{"compound": "nickel disilicide", "space_group": "Fm-3m, no. 225", "system": "bound N–vacancy pair, with the vacancy on the Ni site,", "method": "PBEsol on rescaled r2SCAN geometries", "remark": "not checked against measurements", "log10 of the vacancies per host atom needed to trap half of the N (100 °C)": -16.6, "log10 of the vacancies per host atom needed to trap half of the N (400 °C)": -9.4, "log10 of the vacancies per host atom needed to trap half of the N (800 °C)": -6.1}